Computed values

## Ca2HgSn (#225)
r2SCAN results
total magnetic moment per atom: 0.0 μB/atom

## CaO4Sb2 (#123)
r2SCAN+rVV10 results
total magnetic moment per atom: 0.0 μB/atom

## CoH6O6Si (#1)
r2SCAN+rVV10 results
total magnetic moment per atom: 0.0 μB/atom

## Au5K4Sn (#8)
r2SCAN results
total magnetic moment per atom: 0.0 μB/atom

## Cs2LiO4Ru (#36)
r2SCAN results
total magnetic moment per atom: 0.4 μB/atom

## Mn4GaAl (P4/mmm)
PBEsol results
total magnetic moment per atom: 0.0 μB/atom

## CsZnNiF6 (Imma)
r2SCAN+U results
total magnetic moment per atom: 0.0 μB/atom

## Cl6Cs2CuFe (#139)
r2SCAN results
total magnetic moment per atom: 0.0 μB/atom

## Li7TaO6 (R3)
r2SCAN results
total magnetic moment per atom: 0.0 μB/atom

## Fe12Si5Zr2 (#5)
r2SCAN results
total magnetic moment per atom: 1.4 μB/atom

## LiPbIrF6 (I-4)
r2SCAN results
total magnetic moment per atom: 0.0 μB/atom

## elpasolite-type F6GaK2Na
r2SCAN0 results
total magnetic moment per atom: 0.0 μB/atom

## baddeleyite-type TiO2 (P21/c)
r2SCAN+rVV10 results
total magnetic moment per atom: 0.0 μB/atom

## B2LiNaO4 (#82)
r2SCAN+rVV10 results
total magnetic moment per atom: 0.0 μB/atom

## La2Fe2Si2C (C2/m)
r2SCAN results
total magnetic moment per atom: 0.0 μB/atom

## perovskite GaO3Y
r2SCAN results
total magnetic moment per atom: 0.0 μB/atom

## LiMnWCl6 (P312)
r2SCAN+U results
remark: the magnetic order is undecided
total magnetic moment per atom: 0.2 μB/atom

## Mg2PdPrSi (#139)
r2SCAN results
remark: 4f moments left out
total magnetic moment per atom: 0.1 μB/atom

## BrCd4CsS4 (#156)
HSE06 results
total magnetic moment per atom: 0.0 μB/atom

## CuLi5O4 (#2)
r2SCAN results
total magnetic moment per atom: 0.0 μB/atom

## CaCu2AlSe4 (I-42m)
PBE results
total magnetic moment per atom: 0.0 μB/atom

## Ca2GeZn (#38)
r2SCAN results
total magnetic moment per atom: 0.0 μB/atom

## CeScPaO6 (Imm2)
r2SCAN+U results
total magnetic moment per atom: 0.0 μB/atom

## Cs2TeO4 (cesium tellurate) (#62)
HSEsol results
total magnetic moment per atom: 0.0 μB/atom

## TaOsSi (Pnma)
r2SCAN results
total magnetic moment per atom: 0.0 μB/atom

## CsOTe2Ti2 (#123)
r2SCAN results
total magnetic moment per atom: 0.0 μB/atom

## HfNiB (Pnma)
r2SCAN results
total magnetic moment per atom: 0.0 μB/atom

## HfLiSe2 (#166)
r2SCAN results
total magnetic moment per atom: 0.0 μB/atom

## Fe2GaMn (#225)
PBE results
total magnetic moment per atom: 0.0 μB/atom

## BrCs2I3Mg (#71)
r2SCAN+rVV10 results
total magnetic moment per atom: 0.0 μB/atom

## CrCuF6 (#163)
r2SCAN+U results
total magnetic moment per atom: 0.1 μB/atom

## Au2V2F15 (C2/m)
r2SCAN+U results
remark: the magnetic order is undecided
total magnetic moment per atom: 0.1 μB/atom